First-principles data

We ran r2SCAN+SOC on ReIr5 (Cmmm) (+3% biaxial strain in the (001) plane) and found that its density of states within about 0.2 eV of the Fermi level is 0.795 states/eV per atom, its energy relative to the unstrained cell is 49.49 meV/atom and its mean in-plane stress, positive in tension is 17.41 GPa.

When hexagonal AsCu2Te (P-6m2, no. 187) is calculated with SCAN, the density of states within about 0.2 eV of the Fermi level is 0.450 states/eV per atom and the mean Fermi velocity is 7.914 10⁵ m/s.

When trigonal S4Se2V2Zr (P-3m1, no. 164) is calculated with LDA, the density of states within about 0.2 eV of the Fermi level is 0.559 states/eV per atom, the spin polarisation near the Fermi level is 6.04 % and the largest spin moment on one atom is 0.528 μB.

When Cr7Al2 (P-3m1) is calculated with HSE06, the density of states within about 0.2 eV of the Fermi level is 0.402 states/eV per atom.

When L12 FePt3 (Pm-3m, no. 221) (+3% [110] uniaxial strain, lateral dimensions fixed) is calculated with TPSS (remark: not the ground state), the density of states within about 0.2 eV of the Fermi level is 1.022 states/eV per atom, the mean Fermi velocity is 3.335 10⁵ m/s, the spin polarisation near the Fermi level is -35.37 % and the largest spin moment on one atom is 3.304 μB. As measured, unstrained FePt3 (Cu3Au type, Pm-3m) has an ordered moment of 3.3 μB (for Fe, 0 K, saturation moment).

When orthorhombic PtTe2 (Pnnm, no. 58) is calculated with rev-vdW-DF2, the density of states within about 0.2 eV of the Fermi level is 0.667 states/eV per atom.

When tetragonal Cu2HfZr3 (P4mm, no. 99) is calculated with r2SCAN, the density of states within about 0.2 eV of the Fermi level is 0.535 states/eV per atom.

We ran HSE06 on YLaPdCu (F-43m) (on the lattice of YScPdCu) and found that its density of states within about 0.2 eV of the Fermi level is 0.596 states/eV per atom and its mean Fermi velocity is 4.843 10⁵ m/s.

When rhombohedral Ag5W (R32, no. 155) is calculated with r2SCAN, the density of states within about 0.2 eV of the Fermi level is 0.918 states/eV per atom.

When tetragonal MgSiZr2 (P4/mmm, no. 123) is calculated with r2SCAN, the density of states within about 0.2 eV of the Fermi level is 0.826 states/eV per atom, the mean Fermi velocity is 3.792 10⁵ m/s, the Drude plasma energy (mean over directions) is 4.853 eV, the Drude plasma energy (in the basal plane) is 4.962 eV, the Drude plasma energy (along c) is 4.627 eV and the resistivity times mean free path, ρλ (mean over directions) is 10.07 10⁻¹⁶ Ω m².

We ran r2SCAN on Heusler CuNi2Sb and found that its density of states within about 0.2 eV of the Fermi level is 0.471 states/eV per atom, its mean Fermi velocity is 6.715 10⁵ m/s, its Drude plasma energy (mean over directions) is 6.697 eV and its resistivity times mean free path, ρλ (mean over directions) is 7.591 10⁻¹⁶ Ω m².

We ran SCAN on CaPdAu6 (I4/mmm) and found that its density of states within about 0.2 eV of the Fermi level is 0.254 states/eV per atom.